DFT results

compound  space group  case  theory  remark  result
MgCu2WN4  I-42m, No. 121  -1.5% uniaxial strain along [100]  r2SCAN  -  unit-cell edge length c 8.992 Å; mass density 6.793 g/cm^3; mean NN distance 1.930 Å; shortest center-to-vertex distance in the N coordination polyhedron 1.878 Å; longest N–neighbour distance in the first coordination sphere 2.058 Å; average transverse strain 0.636 %
EuAg2Si2  I4/mmm, No. 139  +0.8% biaxial strain in the (110) plane  PBEsol  -  (110) out-of-plane strain -0.709 %
Li2NiBr5  Cm, No. 8  -0.8% biaxial strain in the (010) plane  PBEsol  -  magnetization M 0.00 μB per atom
ordered BeZnS0.5Te1.5  Pmm2, No. 25  -  TASK  -  median optical excitation energy 6.465 eV
NaAgMnTe2  Cm, No. 8  at 1.5 GPa  HSE06  -  maximum local spin moment 4.446 Bohr magnetons
ordered Ba0.5Ca0.5Mn2As2  Pm, No. 6  -  HSE06  doubtful: the result may have an error that comes from the set-up or the analysis  magnetization M 0.01 μB per atom
NaRuBiSbO6  R3, No. 146  -1.2% biaxial strain in the (0001) plane  PBEsol+DMFT  -  maximum dynamically screened moment of a d shell in the paramagnetic state 0.914 Bohr magnetons; maximum instantaneous local moment of a d shell 1.375 Bohr magnetons
powellite (calcium molybdate)  -  -  BEEF-vdW  -  effective mass of electrons 2.60 m_e
RbCoC4O4  I-4, No. 82  -  r2SCAN  -  directionally averaged hole effective mass (harmonic mean) 4.228 m_e
TaNiGa  F-43m  -  HSEsol  -  theoretical band gap E_g 0.42 eV
AgCuAl2S4  I-42m, No. 121  +1% biaxial strain in the (001) plane  PBEsol  -  effective mass of electrons 0.21 m_e
octachloronaphthalene (C10Cl8)  P21/c, No. 14  -  rVV10  -  theoretical band gap E_g 2.08 eV